Simulation summary

hybrid DFT (HSE06) predicts that a Ga vacancy near the GaN(1-100)/SiO<sub>2</sub> interface (distance from interface 2 into GaN = 1.5 Å, 4 bonds to N) (remark: one site in one model; the defect moves or rebonds away from this site; this method missed its lab check) has a Fermi level above the amorphous SiO<sub>2</sub> VBM at which charge states +1 and 0 have equal formation energy of 2.17 eV and a conduction band minimum of amorphous SiO<sub>2</sub> minus the (+1/0) charge transition level of 5.31 eV.

hybrid DFT (HSE06) predicts that a C vacancy near the interface of SiO2 on 4H-SiC(1-100) (0.2 Å into the 4H-SiC from interface 1, at a site bonded to 1 O + 3 Si) (remark: one site in one model; one charge is only metastable; the defect moves or rebonds away from this site; its rebonding leaves an atom further out short of a bond; this method missed its lab check) has a Fermi level above the amorphous SiO<sub>2</sub> VBM at which charge states 0 and -1 have equal formation energy of 5.96 eV and a conduction band minimum of amorphous SiO<sub>2</sub> minus the (0/-1) charge transition level of 1.51 eV.